Q: What does r²SCAN+D3(BJ) give for SnSiGe2O8 (space group P2/m) (under +3.38% shear between [001] and [010]) (remark: doubtful: the differences between the cells may be largely numerical noise or rounding)?
A: The electron band mass is 0.26 m_0.

Task: estimate the DFT-PBE result for Ga4AsP3 (space group P-43m) (-1.2% uniaxial strain along [110]).
Answer: electron band mass 0.10 m_0

Q: What does DFT-PBEsol give for HfGeSiO6 (space group P2)?
A: The electron band mass is 0.69 m_0.

Task: estimate the DFT (r2SCAN) result for TiGeSi2O8 (space group Immm) (+2% biaxial strain in the (100) plane, other dimensions held).
Answer: electron band mass 1.08 m_0

Task: estimate the DFT-PBEsol result for Al2AsSb (space group P-4m2).
Answer: electron band mass 0.10 m_0

Q: What does optB88-vdW give for MgTiO3 (space group C2/c) (remark: doubtful)?
A: The electron band mass is 4.41 m_0.

Task: estimate the DFT-PBE result for Sr3Zr2HfO9 (space group P-3m1) (on the lattice of Ba3Zr2HfO9).
Answer: electron band mass 0.53 m_0

Task: estimate the DFT (r2SCAN) result for Mg3Zn3Al4N8 (space group C2).
Answer: electron band mass 0.24 m_0

Q: What does r²SCAN+rVV10 give for NaAuC2N2 (space group R-3) (at 10 GPa) (remark: doubtful: the gap is so narrow that the bands may be inverted)?
A: The electron band mass is 0.03 m_0.

Task: estimate the rev-vdW-DF2 result for WMo3Te8 (space group Imm2) (+2% (010) biaxial strain) (remark: doubtful).
Answer: electron band mass 0.80 m_0

Q: What does DFT (LDA) give for NaLiTaNbO6 (space group C2) (remark: doubtful)?
A: The electron band mass is 2.94 m_0.

Task: estimate the LDA (VWN) result for a two-dimensional (2D) nanosheet of CuBr.
Answer: electron band mass 0.40 m_0

Task: estimate the WC result for Cs2CdHgCl6 (space group Fm-3m).
Answer: electron band mass 0.18 m_0

Task: estimate the DFT-PBEsol result for YAl3O6 (space group R3) (under uniaxial strain of +2.4% in the [0001] direction).
Answer: electron band mass 0.41 m_0

Q: What does optB88-vdW give for Sn2S3Se (space group P3m1) (-1% (0001) biaxial strain)?
A: The electron band mass is 0.35 m_0.

Task: estimate the DFT (r2SCAN) result for a sheet of Bi2Te2Se (-0.75% biaxial strain in its plane).
Answer: electron band mass 0.11 m_0

Q: What does PBEsol+D3 give for SnGe3O8 (space group Cmmm)?
A: The electron band mass is 0.18 m_0.

Task: estimate the DFT (r2SCAN) result for InLuO3 (space group R32).
Answer: electron band mass 0.30 m_0

Q: What does DFT (LDA) give for CdZn3Te4 (space group P3m1) (-2.4% (0001) biaxial strain)?
A: The electron band mass is 0.07 m_0.

Task: estimate the DFT-PBE result for YPb2TaO6 (space group Amm2).
Answer: electron band mass 0.45 m_0

Task: estimate the WC result for GaAl3O6 (space group Cm) (+2% uniaxial strain along [100], other dimensions held).
Answer: electron band mass 0.33 m_0

Task: estimate the BLYP result for tetragonal perovskite SrZrO3 (under uniaxial strain of +0.8% in the [001] direction).
Answer: electron band mass 0.71 m_0

Q: What does DFT-PBEsol give for Tl2PbSnF6 (space group P4/mmm) (remark: doubtful)?
A: The electron band mass is 0.49 m_0.

Q: What does DFT-PBEsol give for InGaSTe (space group Pmn2_1) (under uniaxial strain of +3% in the [100] direction)?
A: The electron band mass is 0.23 m_0.

Q: What does DFT (r2SCAN) give for In2GaAlO6 (space group Cm) (-2.4% (100) biaxial strain)?
A: The electron band mass is 0.27 m_0.

Q: What does DFT-PBEsol give for GeSi2N4 (space group Cc) (+1% (001) biaxial strain)?
A: The electron band mass is 0.43 m_0.

Task: estimate the PBE+D3(BJ) result for CdMgBr2I2 (space group Pmm2).
Answer: electron band mass 0.33 m_0

Task: estimate the PBE+D3(BJ) result for Hf3TiS8 (space group P2/m) (+1.5% (001) biaxial strain) (remark: doubtful).
Answer: electron band mass 0.66 m_0

Q: What does DFT-PBE give for LaYAl2O6 (space group I-42m) (+3% biaxial strain in the (100) plane, other dimensions held)?
A: The electron band mass is 0.67 m_0.

Task: estimate the PBE+D3(BJ) result for Na3SI (space group R3) (using the Ag3SI cell parameters).
Answer: electron band mass 0.26 m_0

Task: estimate the PBE+D3(BJ) result for Ga8Te3Se3S2 (space group Pm) (under +2.25% shear between [100] and [010]).
Answer: electron band mass 0.14 m_0

Task: estimate the RPBE result for Cd4SeTe3 (space group P3m1).
Answer: electron band mass 0.05 m_0